{"compound": "GeMo2Si", "space_group": "Pmmm", "method": "HSE06", "bulk elastic modulus [GPa]": 201}